Simulation summary

According to r2SCAN, Gd2 In1 O7 Sb1 (space group Imma) has a total magnetic moment per atom of 0.00 μB/atom.
According to r²SCAN+rVV10 shifted to the HSE06 gap, Sr3Sb2Te2S4 (space group R-3m) has a long-wavelength limit of the optical refractive index n∞ of 3.16, a clamped-ion dielectric permittivity ε(∞) of 10.0, a n at 589 nm of 3.98, a long-wavelength birefringence of 0.224, a birefringence (λ = 589 nm) of 0.724 and a direct-transition absorption onset at α = 1 × 10⁴ cm⁻¹ of 1.60 eV.
At the r2SCAN level, Ca4Mn3RuSi4 (space group P-4m2) shows a principal component of the electric field gradient at the ruthenium site of 2.03 ×10²¹ V/m², a η of the EFG at Ru of 0.00, a magnitude of CQ(Ru) of 22.6 MHz and a Ru NQR frequency ν_NQR (highest line) of 6.78 MHz.
According to r2SCAN, Ag7 Sb1 Se6 (space group R3) has a dNN(Ag–Se) of 2.66 Å and a dNN(Sb–Se) of 2.74 Å.
At the r²SCAN+rVV10 shifted to the HSE06 gap level, C19H17Cl2PPd (space group P-1) shows a direct-transition absorption onset at α = 1 × 10⁴ cm⁻¹ of 3.61 eV, a theoretical energy difference ΔE (absorption onset minus band gap) of 0.15 eV, a direct-transition absorption onset at α = 10 × 10⁴ cm⁻¹ of 3.77 eV, a direct contribution to the absorption coefficient at 589 nm of 0.00 per μm and a theoretical maximum power conversion efficiency of a 0.5 μm thick solar cell from direct absorption of 0.8 %.
According to r²SCAN+rVV10, UHfSe4 (space group C2/m) has a DOS at the Fermi level of 0.38 per eV per atom.
At the r2SCAN level, Ti2PtP2 (space group P63/mmc) shows a DOS at the Fermi level of 0.37 per eV per atom.
According to r²SCAN+rVV10, Cs2RbCa2Cl7 (space group I4/mmm) has an average volume per atom of 32.7 Å^3/atom.
According to r2SCAN, V2Te2O9 (space group Fdd2) has a ΔEf of -1.82 eV per atom.
At the r2SCAN level, Ca1 S2 Sn1 (space group P21/c) shows an average volume per atom of 24.3 Å^3/atom.
At the r²SCAN+rVV10 shifted to the HSE06 gap level, C12H16INO2S (space group P21) shows a long-wavelength limit of the optical refractive index n∞ of 1.74, a clamped-ion dielectric permittivity ε(∞) of 3.04, a n at 589 nm of 1.78, a long-wavelength birefringence of 0.124, a birefringence (λ = 589 nm) of 0.141 and an Abbe number of 30.
According to r2SCAN, ordered Ba0.5Sr0.5GaGe (space group P63/mmc) has an absorption cross section per unit volume of a small sphere in water from 400 to 700 nm of 13 μm²/μm³ and an absorption cross section per unit volume of a small sphere in water from 700 to 1350 nm of 8.0 μm²/μm³.
At the r2SCAN level, Sc6Ru5As (space group Immm) shows a modulus of elasticity in shear of 62.0 GPa, an E of 162 GPa, a Poisson ratio (ν) of 0.31, a theoretical density of 7.07 g/cc, a hydrostatic bulk modulus of 141 GPa and an AU of 0.14.
According to r2SCAN, Ba2PtAu6Zn (space group C2/m) has an average Bader volume of Ba of 26.9 Å³, an average Bader volume of Pt of 24.1 Å³, an average Bader volume of Au of 25.2 Å³ and an average Bader volume of Zn of 14.2 Å³.
At the r2SCAN level, O3 Si1 Sn1 (space group P2/c) shows a hole mass along the b-axis of 1.8 m₀ and a hole effective mass along the c axis of 3.8 m₀.
According to r2SCAN, Ba1 H3 Rh1 (space group C2221) has an average volume per atom of 14.6 Å^3/atom.